a mean-field microkinetic model on rev-vdW-DF2 (worse than guessing on published processes) run on thermal ALD of Ir on Ir(111) from Ir(MeCp)(cod), then H2O2, doses: 10 Pa for 2 s then 100 Pa for 10 s, with 5 s purges, cod: 1,5-cyclooctadiene (remark: this model missed its lab check; the model has no sink for the precursor's carbon, so any that stays limits growth; no sign that the precursor is stable; rests on which adsorbates are assumed to crowd each other; the precursor may go on decomposing, so the real window may end far lower; the film may be impure; near this end, the outcome rests on a by-product's vapour pressure, which is very unsure; near this end, etching may be this functional's error) finished: T_max of the ALD window (temperature scan from 50 to 400 °C) = 350 °C
a mean-field microkinetic model on RPBE//rev-vdW-DF2 (worse than guessing on published processes) run on thermal (plasma-free) ALD of Ru on Ru(0001), Ru(CH2CHCHCH2)(CO)3 + N2H4 chemistry, doses: 10 Pa for 2 s then 100 Pa for 10 s, with 5 s purges (remark: this model missed its lab check; the precursor already loosens a ligand as it lands; the model has no sink for the precursor's carbon, so any that stays limits growth; no sign that the precursor is stable) finished: T_max of the ALD window (temperature scan from 50 to 400 °C) = 400 °C
a mean-field microkinetic model on rev-vdW-DF2 (worse than guessing on published processes) run on thermal ALD of Rh on Rh(111) from Rh(CH2CHCHCH2)Cp, then H2O2, doses: 10 Pa for 2 s then 100 Pa for 10 s, with 5 s purges (remark: this model missed its lab check; depends on steps whose barriers are unknown; the precursor already loosens a ligand as it lands; the model has no sink for the precursor's carbon, so any that stays limits growth; no sign that the precursor is stable; rests on which adsorbates are assumed to crowd each other; the precursor may go on decomposing, so the real window may end far lower; the film may be impure) finished: T_max of the ALD window (temperature scan from 50 to 400 °C) = 400 °C